Calculated properties

AlN [P6$_{3}$mc], Al-site Cd at an a-type TED, Burgers vector 1/3⟨11-20⟩, line along [0001], glide plane (1-100), core structure: 4 ring, one defect per 10.0 Å of line by r2SCAN => Cd nearest-neighbour distance at the dislocation core (q = -1) 2.32 angstrom, Löwdin atomic charge of Cd at the dislocation core (defect charge state -1) 1.53 e, distance of the lowest-energy site from the dislocation core centre, charge state -1 0.5 angstrom, excess Voronoi volume of its most stable site in the clean dislocation core, for charge state -1 8.5 %